## monoclinic KPb2NpCl8 (P2/m)
r2SCAN+rVV10 results
net magnetization: 0.33 μB/atom